Calculated properties

NiSiGe (space group No. 216) / optPBE-vdW (remark: without LO-TO splitting) / ω_max(Γ): 245 1/cm
Zn4Sb2IBr (space group No. 82), using the Zn4As2IBr cell parameters / GGA-PBEsol (remark: without LO-TO splitting) / ω_max(Γ): 265 1/cm